Simulation summary

AgTeF6 [P-31c] | MS0 | N(E) within ~0.4 eV of E_F: 0.189 states/eV per atom
Al2AsSb [C2/m] | DFT (PBEsol) | N(E) within ~0.4 eV of E_F: 0.376 states/eV per atom
IrRhGa8Al2 [I422] | DFT (PBEsol) | N(E) within ~0.4 eV of E_F: 0.364 states/eV per atom | shear modulus (VRH average): 33.15 GPa | Hill-averaged Young's modulus: 90.16 GPa | highest zone-center phonon frequency of the computed cell: 427.9 1/cm | mixing energy relative to IrGa4Al and RhGa4Al in the I4/mcm structure: -0.412 meV atom⁻¹ | Voigt-Reuss-Hill Poisson ratio ν_VRH: 0.360
Fe6Co3Pt4Ni3 [Cmmm], silver replacing cobalt (Ag_Co) (next to 8 Fe and 4 Pt), 1-in-6 replacement | HSE06 hybrid DFT (remark: doubtful: the cells may be in different spin or electronic states, so their differences needn't come from the stated change) | N(E) within ~0.4 eV of E_F: 0.281 states/eV per atom | spin polarization near E_F: -42.85 % | total magnetization of the cell: 57.34 Bohr magnetons